First-principles data

According to DFT-r2SCAN, Ti5Ru (Cmmm) has a DOS near E_F (about ±0.2 eV) of 1.117 states/eV per atom. At the DFT (LDA) level, Rh₄TiMg₃ (R3̄m, rhombohedral) shows a DOS near E_F (about ±0.2 eV) of 0.404 states/eV per atom. At the DFT-r2SCAN level, RuIr2 (P-3m1) shows a DOS near E_F (about ±0.2 eV) of 0.882 states/eV per atom, a mean carrier speed at the Fermi energy of 6.612 10⁵ m/s, a G_H of 235.8 GPa, an aggregate Young's modulus Y (VRH) of 582.2 GPa, a C11 of 714.9 GPa and a C12 of 212.5 GPa. At the DFT (LDA) level, Heusler SnPd₂Sc (Fm3̄m, cubic) (under uniaxial strain of +3% in the [001] direction) shows a DOS near E_F (about ±0.2 eV) of 0.504 states/eV per atom and a mean carrier speed at the Fermi energy of 4.743 10⁵ m/s.